Calculated properties

[PET-OMat-S (machine-learned potential)] CrMoO6 (chromium molybdenum oxide) (space group Amm2, no. 38), at 6 gigapascals: atomic volume = 13.2 Å³/atom